Calculated properties

When silicon at the Σ7 (321)[-111] symmetric tilt grain boundary in body-centered cubic tungsten (A = 0.94 nm² per solute) is calculated with RPBE (remark: the same calculation in r2SCAN missed its lab check), the min E_seg vs. substitutional solute in bulk W (E_seg < 0: segregation favored) is -1.19 eV.

We ran r2SCAN meta-GGA on Sn-segregated W(001)/TiN(001) coincidence interface (1 solute per 0.80 nm², 8:9 surface unit cell match, twist angle 45°, TiN strain -0.2% and -0.2%) (remark: not checked against measurements; an idealized interface, with no sites tried inside the TiN) and found that its min E_seg vs. substitutional solute in bulk W (E_seg < 0: segregation favored) is -1.83 eV.